Calculated properties

| formula | space group | system | method | remark | computed E_gap [eV] |
|---|---|---|---|---|---|
| GaBAsSb | R3m | - | PBE+D3(BJ) | - | 0.6 |
| (010) TaVO5 surface | P21/m | slab thickness = 9.3 Å | HSEsol | - | 2.7 |
| In3GaTeSe3 | P3m1 | - | PBE0 | - | 1.8 |
| Li2AuAlAs2 | R3m | (11-20) surface, 6.4 Å film | PBEsol | doubtful: the gap is so narrow that the bands may be crossed or inverted | 0.0 |